- Sn3Ge4C (P3m1), +2% uniaxial strain along [0001]: PET-OMAD-S (machine-learned potential) volume 23.9 Å³/atom
- Al4 As1 P3 (P4̄m2), uniaxial [100] strain of -0.8%: GFN1-xTB (tight binding) volume 21.4 Å³/atom
- Ba3 Bi2 Ca3 H3 Sb1 (R32), at 2 GPa: TASK computed minimum vertical band gap 1.654 eV
- Ge1 Nb1 Si3 W1 (P4/mmm): DFT-PBEsol bulk modulus B 198 GPa